Computed values

Compound	Space group	System	Functional	Result
CdZnTe₂	P3m1	-	PET-MAD-S 1.6 (machine-learned potential)	mean atomic volume 32 Å³/atom
In6P5As	C222	-1.6% biaxial strain in the (001) plane	DFT-r2SCAN	mean atomic volume 26 Å³/atom
CaF2-type NiSi₂	-	-	MACE-MPA-0 (machine-learned potential)	bulk modulus B 164 GPa
Cd2SSe	P3m1	at 0.5 GPa	PBE+D4	lowest optical-branch frequency at the BZ center (negative for an imaginary mode) 29.41 cm^-1